Calculated properties

| Formula | Symmetry | System | Method | Remark | Result |
|---|---|---|---|---|---|
| amorphous GaZnO_x (Ga/Zn = 5/1) | - | O atom (bonded to 3 Ga; 3.13 Å from the defect) at an O vacancy with one H 2.2 Å away (charge -1; as H on metal; the missing O was bonded to 2 Ga and 1 Zn; the metals nearest to the vacant site are Ga at 1.6 Å, Ga at 1.7 Å, Zn at 2.4 Å, Ga at 3.0 Å and Ga at 3.1 Å) | LAK on r2SCAN geometries | such values missed their lab check; a learned potential made the glass; metals trap two of the electrons | C_Q (e²qQ/h) of ¹⁷O 4.43 MHz |
| hydroxylated α-cristobalite SiO₂(101) (single silanols, 4.9 OH/nm²) | - | reaction O-Ta(OEt)4* + H2O → O-Ta(OH)(OEt)3* + EtOH (co-reactant's ligand exchange; following O-H* + Ta(OEt)5 → O-Ta(OEt)4* + EtOH; the grafted Ta is bonded to one O and one OH of the surface), computational cell spanning 1.63 nm^2 | HSE06-D3(BJ)//r2SCAN+rVV10 | not checked against measurements | ΔE_ads of the pre-reaction complex (negative when bound) -0.82 eV; reaction energy from separated reactants to separated products 0.52 eV; reaction energy from separated reactants to separated products at the most favorable site found 0.08 eV; reaction energy ΔE from non-interacting reactants to adsorbed products, desorption not included -0.59 eV; E_des of the gas-phase product 1.11 eV |
| W_Ga-doped α-Ga₂O₃ (R-3c) at 3.12% Ga-site occupancy (1.3×10^21 cm^-3) | - | neutral-dopant supercell, cell held at the pristine r2SCAN lattice, point symmetry 3 at the site, spin-orbit coupling omitted | HSE06 on r2SCAN geometries | not checked against measurements | theoretical mean energy of the majority-spin W d level in the gap above the valence band edge 3.76 eV; theoretical onset of the majority-spin W d-derived gap states above the VBM 3.71 eV; theoretical top of the spin-majority W d states within the gap relative to the valence band maximum 3.85 eV; percent occupancy of the majority-spin W d level in the forbidden gap 100 %; share on W of the majority-spin W d level in the gap 78 % |
| HfZrO₄ (hafnium zirconate) | Pc | Mg_{Hf}–Y_{Hf}, polar orthorhombic phase, Hf and Zr in alternate (001) planes, charge -1, atom: Mg with 7 O at 1.98 to 2.38 Å, part of the defect | HSE06 ΔSCF on r2SCAN geometries | such values missed their lab check, which had only other elements; the frozen core may make Mg's shifts 10 to 20% too large | ΔEB(Mg 2p) relative to Mg_Hf (q = -2) 0.09 eV |
| interstitial H near the interface of HfO2 on In-terminated InAs(001) | - | 1.8 Å into the InAs from interface 1, the upper cation-terminated (001) face of InAs against HfO2, bonded to 1 O at charge +1, bonded to 1 In at charge -1 | TASK | one site in one model; shallow levels aren't counted; its depth differs with its charge | sole stable charge state within the InAs band gap 1 e |
| MoO₂Cl₂ adsorbed on the Mo(110) surface precovered with 10.7 × 10^14 CO/cm² | - | periodic surface cell of 1.12 square nanometres | r2SCAN+rVV10//rev-vdW-DF2 | the same calculation in rev-vdW-DF2 missed its lab check on clean surfaces; it may split as it lands | adsorption energy, with more negative values meaning stronger binding -1.94 eV; ΔE_ads relative to the clean surface (positive = weaker adsorption) 3.63 eV |
| Ru/o-Hf₀.₅Zr₀.₅O₂/Ru stack in short circuit ((111)-oriented Pca2_1 film, (0001)-oriented metal) | - | 6 cation planes thick, ordered alloy, hcp Ru strained to fit the film, abrupt single-domain model, polarization counted from cubic fluorite, with Al in place of the metal of the electrode's first plane at its top interface | LDA on r2SCAN+rVV10 geometries | not checked against measurements; such voltages were far off in lab checks, mostly with the wrong sign | built-in voltage Vbi (top minus bottom electron barrier, D = 0) -0.52 V |
| short-circuited Mo(110)/wurtzite Al₀.₆₇Sc₀.₃₃N(0001)/Mo(110) capacitor | - | 8 cation planes thick, ordered alloy with zigzag chains of the rarer cation, bcc Mo strained to fit the film, abrupt single-domain model, with 1 N removed and 1 O added for each outermost cation at its top interface | LDA on r2SCAN+rVV10 geometries | not checked against measurements; such voltages were far off in lab checks, mostly with the wrong sign | built-in voltage Vbi (top minus bottom electron barrier, D = 0) -0.20 V |
| α-In₂Se₃-prototype In₂S₃ bilayer (top layer fourfold side up, bottom layer fourfold side down) sliding from AbBcA BaCcB to AbBcA CbAaC | - | under a normal load of 1 GPa, stacking sequence read from the bottom, uppercase = anion | rev-vdW-DF2 | the same calculation in r2SCAN+rVV10 missed its lab check; a layer's own planes slip at some shifts, so it may keep its form only by symmetry | shear domain wall thickness in the FK model 2.76 nm |
| baddeleyite-type hafnium(IV) oxide | - | Ta_{Hf}–Zr_{Hf}, charge -1, spin 1, about C1 symmetry, nucleus: Hf with 7 O at 2.04 to 2.26 Å, 3.4 Å from the atom with the most spin | PBEsol on HSE06 geometries | hardly checked against measurements for such a metal; the isotropic part lacks core polarization | isotropic component of the ¹⁷⁷Hf hyperfine tensor 7.50 MHz; dipolar ¹⁷⁷Hf hyperfine coupling constant T (A∥ = a_iso + 2T) -0.20 MHz |
| a free-standing (001) film of 6 cation layers cut from monoclinic (P21/c) Hf0.5Zr0.5O2 | - | Hf and Zr in alternate planes, 2×1 cell, bare, doped with 2 Gd for Hf and 1 O vacancy per 53 Å² cell, dopants in the outermost cation layer at the face with the lower vacuum level before doping | r2SCAN on r2SCAN+rVV10 geometries | the same calculation in r2SCAN+rVV10 missed its lab check | segregation energy E_seg relative to the centre of the film (negative if favourable) -0.706 eV per Gd |
| alpha-aluminum(III) oxide | - | Rh_{Al}, charge -3, spin 1/2, about C1 symmetry, nucleus: Al with 3 O at 1.78 Å, 2.29 Å from the atom with the most spin | DD-PBE0 on HSE06 geometries | this charge is never the stable one | ²⁷Al CQ 5.92 MHz; N↑ − N↓ in the atom's Voronoi cell -0.029 electrons |